Simulation summary

| formula | symmetry | system | method | result |
|---|---|---|---|---|
| h-boron nitride | - | O replacing N (O<sub>N</sub>) | HSE06 | distance from the O atom to its nearest neighbour, B (charge -1) 1.42 Å; displacement of the O atom from the lattice site (charge -1) 0.33 Å |
| cubic BAs | F-43m | O on As's site | DD-RSH-CAM | distance from the O atom to its nearest neighbour, B (charge +1) 1.47 Å; displacement of the O atom from the lattice site (charge +1) 0.56 Å; distance from the O atom to its nearest neighbour, B (charge 0) 1.44 Å; displacement of the O atom from the lattice site (charge 0) 0.63 Å; distance from the O atom to its nearest neighbour, B (charge -1) 1.41 Å; displacement of the O atom from the lattice site (charge -1) 0.76 Å |